Computed values

Experimentally, Al2O3 (phase not stated) has an electronic permittivity of 3.1 (square of refractive index). r2SCAN with independent particles and HSE06's gap gives Al2O3 (space group Pbcn) an Abbe number of 88.6, a difference in optical absorption threshold between polarizations of 0.18 eV, an electronic contribution to the relative permittivity at the independent-particle level of 3.03, a photovoltaic efficiency limit for an absorber thickness of 500 nm of 0.0 % and an optical absorption coefficient α at 589 nm of 0.00 per μm.